## CsRbSn2Br6 [P4/mmm]
r²SCAN results
lattice constant a: 5.830 Å
lattice constant c: 23.32 Å
density: 3.918 g/cm³
mean distance to the nearest neighbour: 3.145 Å
shortest distance from Br to its first shell of neighbours: 2.889 Å
longest distance from Br to its first shell of neighbours: 2.942 Å

## NbReS4 [P-6m2]
r²SCAN results
density of states within about 0.2 eV of the Fermi level: 0.708 states/eV per atom

## beta-K2Hg3Ge2S8
r2SCAN+D3(BJ) results
mean electron effective mass: 0.39 electron masses

## AlSbO4 [P3_121]
GGA-PBE results
volume: 16.4 Å³ per atom

## Ti2TaNbN4 [R3m]
GGA-PBEsol results
calculated band gap: 0.00 eV

## HfTaC2 [P4/mmm]
WC results
density of states within about 0.2 eV of the Fermi level: 0.269 states/eV per atom

## Na2SiO3 [Cmc2_1]
HSE06@PBE results
calculated smallest direct gap: 5.990 eV

## CuGaO2 [Cmc2_1], biaxially strained by +1.5% in the (010) plane
rev-vdW-DF2 results
calculated band gap: 0.00 eV
experiment: unstrained CuGaO2 (phase not stated): optical gap 3.6 eV (direct absorption edge, at F and L points)